DFT results

Task: estimate the r2SCAN meta-GGA result for ScB2N3 (space group Fmm2).
Answer: average electron effective mass 0.53 mₑ

Q: What does DFT (PBEsol) give for Zn5S3Se2 (space group R3m) (+1.5% shear strain between [0001] and [1-100])?
A: The average electron effective mass is 0.14 mₑ.

Q: What does optB88-vdW give for MgGeNP (space group P3m1) (uniaxial strain ∥ [11-20]: -1%)?
A: The average electron effective mass is 0.32 mₑ.

Q: What does DFT (PBEsol) give for La3Ti2N3O4 (space group I-4m2) (8 GPa)?
A: The average electron effective mass is 0.40 mₑ.

Q: What does r2SCAN meta-GGA give for CsTlCl3 (space group Fm-3m) (-2% equibiaxial strain in (001))?
A: The average electron effective mass is 0.28 mₑ.

Task: estimate the DFT (PBEsol) result for ScIn2AlO6 (space group R3) (uniaxial strain ∥ [0001]: -1%).
Answer: average electron effective mass 0.33 mₑ

Q: What does DFT (PBE) give for Pb2SiN2Cl2 (space group C2/m)?
A: The average electron effective mass is 0.56 mₑ.

Task: estimate the r2SCAN meta-GGA result for ordered Mo0.25W0.75Te2 (space group Imm2) (uniaxial strain ∥ [001]: -2.25%).
Answer: average electron effective mass 0.44 mₑ

Q: What does BLYP give for Sc2In2GaN5 (space group R3m) (-0.75% biaxial strain in the (0001) plane)?
A: The average electron effective mass is 0.17 mₑ.

Q: What does DFT (PBE) give for LaLuTa2O8 (space group C2) (-3.6% biaxial strain in the (100) plane, other dimensions held)?
A: The average electron effective mass is 1.47 mₑ.

Task: estimate the BLYP result for Ca2YTaF12 (space group C222) (remark: doubtful).
Answer: average electron effective mass 9.33 mₑ

Q: What does DFT (PBEsol) give for ScGaAl2N4 (space group P-42m) (applied [001]–[100] shear of +2.25%)?
A: The average electron effective mass is 0.32 mₑ.

Q: What does RPBE give for MgMnO3 (space group I4/mcm) (remark: doubtful)?
A: The average electron effective mass is 0.39 mₑ.

Q: What does r2SCAN meta-GGA give for ScTaO4 (space group I-4m2) (remark: doubtful)?
A: The average electron effective mass is 0.52 mₑ.

Task: estimate the DFT (PBEsol) result for KMgSb (space group P4/nmm) (-4.5% biaxial strain in the (001) plane, other dimensions held) (remark: doubtful: the result may have an error that comes from the set-up or the analysis).
Answer: average electron effective mass 0.31 mₑ

Q: What does DFT (PBEsol) give for PbSnOBr2 (space group Immm)?
A: The average electron effective mass is 0.35 mₑ.

Task: estimate the WC result for a nanosheet of CdBiSe2Cl.
Answer: average electron effective mass 0.17 mₑ

Task: estimate the DFT (PBE) result for Pb2HfTiO6 (space group Pmm2) (remark: doubtful).
Answer: average electron effective mass 1.07 mₑ

Q: What does rev-vdW-DF2 give for a sheet of SnGeSe2 (+1.2% biaxial strain in its plane)?
A: The average electron effective mass is 0.23 mₑ.

Task: estimate the DFT (PBEsol) result for spinel CdAl2O4 (uniaxial strain ∥ [001]: +0.8%).
Answer: average electron effective mass 0.30 mₑ

Q: What does DFT-LDA give for GaVC2 (space group P3m1)?
A: The average electron effective mass is 8.07 mₑ.

Task: estimate the optB88-vdW result for HfSiO4 (space group Fmmm) (uniaxial strain ∥ [010]: -2.4%).
Answer: average electron effective mass 0.74 mₑ

Q: What does DFT (PBEsol) give for Ag3SBr (space group R32) (remark: doubtful: the gap is so narrow that the bands may be inverted)?
A: The average electron effective mass is 0.15 mₑ.

Q: What does DFT (PBE) give for Zn3O2S (space group Imm2) (12 GPa)?
A: The average electron effective mass is 0.16 mₑ.